We ran Boltzmann transport at a constant relaxation time (r2SCAN's bands fitted to HSE06's, with spin-orbit coupling) on WSi2 in P6222 and found that its complexity factor with 10²⁰ holes per cm³ at 600 K is 2.9.
When magnesium telluride in P-6m2, no. 187 is calculated with Boltzmann transport at a constant relaxation time (r2SCAN's bands fitted to HSE06's, with spin-orbit coupling), the complexity factor with 10²⁰ holes per cm³ at 600 K is 4.9.